Within r2SCAN+rVV10, Ti3SbTe3 in P63/m is found to have a net moment of 0.14 μB per atom.
Fr2AgBiCl6 in Fm-3m was studied in r2SCAN + SOC, where its valence spin splitting equals 0.00 meV, its valence spin splitting coefficient α equals 0.00 eV Å, its conduction spin splitting equals 0.00 meV and its conduction spin splitting coefficient α equals 0.00 eV Å.